{"formula": "Zn2SSe", "sg": "R3m, rhombohedral", "xc": "PET-OMAD-S (machine-learned potential)", "atomic volume [Å³/atom]": 20.8}
{"formula": "CdPbO2", "sg": "P21/m", "xc": "mBJ", "theoretical lowest direct band-gap energy E_dir [eV]": 1.800}
{"formula": "InScN2", "sg": "R-3m, rhombohedral", "xc": "r²SCAN", "average electron effective mass [m0]": 0.72}
{"formula": "CdZn2O3", "sg": "Cmc21, orthorhombic", "case": "+3% (001) biaxial strain, out-of-plane dimension fixed", "xc": "GGA-PBE", "strain energy [meV atom⁻¹]": 19.12, "direction-averaged in-plane stress σip (positive for tension) [GPa]": 7.016}
{"formula": "VTi2HfS8", "sg": "P2/m, monoclinic", "xc": "r²SCAN", "theoretical VBM–CBM gap [eV]": 0.00}
{"formula": "InGaO3", "sg": "R3c", "case": "-3% biaxial strain in the (11-20) plane", "xc": "PW91", "strain energy [meV atom⁻¹]": 17.64, "direction-averaged in-plane stress σip (positive for tension) [GPa]": -8.457}
{"formula": "SnW2TaSe3S5", "sg": "P3m1, trigonal", "case": "+2.4% (0001) biaxial strain, out-of-plane dimension fixed", "xc": "PBE+D3(BJ)", "remark": "doubtful", "strain energy [meV atom⁻¹]": 12.38}
{"formula": "PbGeSSe", "sg": "Pm", "case": "-2.4% biaxial strain in the (001) plane", "xc": "rev-vdW-DF2", "d_max from Se to its first coordination shell [Å]": 3.292, "lattice strain perpendicular to the (001) planes [%]": 1.128}
{"formula": "PtCuSn2", "sg": "P-3m1", "xc": "GGA-PBE", "C13 [GPa]": 69.54, "C33 [GPa]": 167.2, "C44 [GPa]": 47.60, "isotropic Poisson ratio (VRH)": 0.346, "longitudinal sound speed in the polycrystalline material [km/s]": 3.678, "polycrystalline shear wave velocity [km/s]": 1.784}
{"formula": "SrCaTi2O6", "sg": "I-42m", "xc": "GGA-PBE", "remark": "doubtful", "average electron effective mass [m0]": 0.85}
{"formula": "AgAuF4 (silver tetrafluoroaurate)", "sg": "I4/mcm, tetragonal", "case": "(001) plane strained biaxially by +1%", "xc": "vdW-DF-cx", "strain energy [meV atom⁻¹]": 0.453, "direction-averaged in-plane stress σip (positive for tension) [GPa]": 0.463}
{"formula": "Hg6PAs3", "sg": "R-3m, rhombohedral", "xc": "GGA-PBEsol", "density of states at the Fermi energy [states/eV per atom]": 0.479}
{"formula": "Sn2ZrSr3O9", "sg": "Cmmm, orthorhombic", "xc": "SCAN", "theoretical VBM–CBM gap [eV]": 3.33}
{"formula": "MoWO6", "sg": "P4/mmm, tetragonal", "case": "at 5 GPa", "xc": "GGA-PBEsol", "remark": "doubtful", "density of states within about 0.2 eV of the Fermi energy [states/eV per atom]": 0.087}
{"formula": "TiLaGe", "sg": "P4/nmm, tetragonal", "case": "in the YTiGe lattice", "xc": "GGA-PBEsol", "average nearest-neighbour interatomic distance [Å]": 2.754, "average of the 9 shortest interatomic distances from the La site [Å]": 3.206}
{"formula": "BaPdZnAs2", "sg": "C2/m", "case": "+2.4% biaxial strain in the (001) plane, other dimensions held", "xc": "GGA-PBE", "density of states within about 0.2 eV of the Fermi energy [states/eV per atom]": 0.489, "strain energy [meV atom⁻¹]": 9.119, "direction-averaged in-plane stress σip (positive for tension) [GPa]": 2.789}
{"formula": "w-aluminum nitride", "case": "at 6 GPa", "xc": "GGA-PBE", "hole effective mass (harmonic mean over directions) [m0]": 0.667}
{"formula": "Al2W3Ti3C4", "sg": "P3m1, trigonal", "xc": "PET-OMat-S (machine-learned potential)", "atomic volume [Å³/atom]": 12.3}
{"formula": "Ga2AlN3", "sg": "Cmc21", "case": "-0.8% biaxial strain in the (001) plane", "xc": "MACE-MPA-0 (machine-learned potential)", "atomic volume [Å³/atom]": 11.2}
{"formula": "NiRu3", "sg": "Pmmm, orthorhombic", "case": "(001) plane strained biaxially by +1%", "xc": "GGA-PBEsol", "density of states within about 0.2 eV of the Fermi energy [states/eV per atom]": 1.211, "mean Fermi velocity ⟨vF⟩ [10⁵ m/s]": 3.778, "strain energy [meV atom⁻¹]": 4.441, "direction-averaged in-plane stress σip (positive for tension) [GPa]": 6.021}
{"formula": "CdPtMn2Sb2", "sg": "Pm, monoclinic", "xc": "GGA-PBEsol", "length of lattice vector a [Å]": 7.703, "b-axis lattice constant [Å]": 4.468, "unit cell dimension c [Å]": 7.901, "calculated density [g/cc]": 8.515, "average nearest-neighbour interatomic distance [Å]": 2.660, "β (conventional cell) [°]": 108.6}
{"formula": "BaSrTi2O6 (BST50)", "sg": "R3m, rhombohedral", "xc": "PET-MAD-S 1.6 (machine-learned potential)", "atomic volume [Å³/atom]": 12.5}
{"formula": "Ti2ZrN3", "sg": "I4/mmm, tetragonal", "xc": "PET-MAD-S 1.6 (machine-learned potential)", "atomic volume [Å³/atom]": 10.6}
{"formula": "CoAuAs", "sg": "P-62m, hexagonal", "case": "at 2.5 GPa", "xc": "GGA-PBEsol", "net magnetization [Bohr magnetons per atom]": 0.29}